When Cl2 I4 Pt1 Rb2 (No. 139) is calculated with a search for surface states (r2SCAN), the calculated part of the gap that surface states fill is 0.01 eV, the calculated reach of filled surface states into the gap is 0.00 eV and the calculated reach of empty surface states into the gap is 0.01 eV.